Computed values

| Crystal | System | Functional | Remark | ΔΔE_ads vs. clean surface (positive = weaker binding) [eV] |
|---|---|---|---|---|
| MoO2Br2 adsorbed on Mo(321) with an B precoverage of 16.2 nm⁻² | slab area 1.11 × 10⁻¹⁴ cm² per cell | rev-vdW-DF2 | this method missed its lab check on clean surfaces; it may split as it lands; an adsorbed state may be short-lived; the search may have missed a lower arrangement of the layer | 2.99 |
| CH3CH2OH adsorbed on Ir(111) precovered with 1.9 (MeCp) per nm² | 1.61 nm² cell | rev-vdW-DF2 | this method missed its lab check on clean surfaces; the clean surface's cell may differ in width; it binds differently on the clean surface | 0.16 |
| Rh(C2H4)2(acac) adsorbed on Rh(111) precovered with 15.9 Zn per nm² | 1.57 nm² cell, acac: acetylacetonate | r2SCAN+rVV10//rev-vdW-DF2 | the same calculation in rev-vdW-DF2 missed its lab check on clean surfaces; it may split as it lands; the slab's lower magnetic state isn't used; it binds differently on the clean surface | 2.11 |
| adsorbed CH3CH2I on a ruthenium (0001) surface already covered with 1.3 ethylbenzene molecules per square nanometer | 1.59 nm² cell, PhEt: ethylbenzene | r2SCAN+rVV10//rev-vdW-DF2 | the same calculation in rev-vdW-DF2 missed its lab check on clean surfaces; the clean surface's cell may differ in width | 0.23 |